DFT results

crystal & space group & system & method & workfunction [eV] \\
\hline
CrPdAs (10-10) & P-62m, #189 & 11.2 Å thin film & PBEsol & 4.60 \\
RhCu4Zn5 & P4/mmm & (110) surface, 8.3 Å film & HSE06 & 4.63 \\
IrSnTe$_{4}$ (010) & C2/m, #12 & 8.2 Å thin film & optB88-vdW & 4.75 \\
Ca$_{3}$PdAl$_{3}$Ge$_{2}$ (10-10) & P-62m, #189 & 18.0 Å thin film & PBEsol & 3.04 \\